Calculated properties

* an adlayer of NH3 on Mo/Si-terminated tetragonal MoSi2(110), 1.25 nm² cell: optB88-vdW//rev-vdW-DF2 (remark: not checked against measurements; a forced packing, past saturation; the program warned about an electronic state) average adsorption energy per adsorbate at a coverage of 6.4 nm⁻² (negative if bound) -0.73 eV, average adsorption energy per adsorbate at a coverage of 7.2 nm⁻² (negative if bound) -0.61 eV